Simulation summary

orthorhombic ordered YSc<sub>1.5</sub>Al<sub>0.5</sub>N<sub>3</sub> [Pmmm]
functional: DFT (LDA)
remark: doubtful: it includes the strain energy of another functional's geometry
energy of mixing ΔE<sub>mix</sub> (reference states: YSc<sub>2</sub>N<sub>3</sub> and YAl<sub>2</sub>N<sub>3</sub>, both in space group Pmmm): 39.40 meV per atom